Simulation summary

With ωB97X-D3(BJ), we obtain for the gas-phase protolysis Al(CH3CH(CH3)O)(CH3)2 + HCl → Al(CH3)2Cl + CH3CH(CH3)OH a R_Al–O (reacting bond in reactant 1) of 1.70 Å, a Mayer bond order of the reacting Al-O bond in the first reactant of 1.14, a Hirshfeld charge q_Al in reactant 1 of 0.61 e, a reacting H-Cl bond distance in reactant 2 of 1.28 Å and a Mayer bond index for the H-Cl bond that reacts in the second reactant of 0.99.

Calculations on the Al2O3 model cluster AlF2(H2O)-OAl(OH)2(H2O) at the first transition state of its aluminum–oxygen bond cleavage by HF in aqueous medium (3 further explicit waters, etchant at 1 mol/L, a path on which the metal first binds the new group; at this point: Al-F forms and H transfer) with B3LYP-D4/C-PCM yield an Al–O(leaving group) distance of 1.881 Å, a modulus of the imaginary frequency ω_i of 73 1/cm, an internuclear distance of the nascent Al–F bond of 2.731 Å and a ∠(incoming group···central atom–leaving group) of 83 deg.

With ωB97X-D3(BJ), we obtain for the reaction of AlH(CH3)2 with HCOOH to form AlH(HCOO)(CH3) and CH4 in the gas phase a newly formed Al–O bond distance in product 1 of 1.93 Å, a Mayer's bond order for the new aluminum-oxygen bond in the first-listed product of 1.19, an Al Hirshfeld charge (first product) of 0.52 e, a length of the newly formed H–C bond in the second product of 1.10 Å and a Mayer bond order of the second product's new hydrogen–carbon bond of 1.00.

With B3LYP-D4/C-PCM, we obtain for the first transition state in the aqueous cleavage of the Al-O bond of Al(OH)F(H2O)-OAl(OH)2(H2O) (a cluster model of Al2O3) by H3PO4 (3 further explicit waters, etchant at 1 mol/L, a path on which the metal first binds the new group; at this point: Al-O forms) an Al–O(leaving group) distance of 1.819 Å, a modulus of the imaginary frequency ω_i of 130 1/cm, an internuclear distance of the nascent Al–O bond of 2.519 Å and a ∠(incoming group···central atom–leaving group) of 71 deg.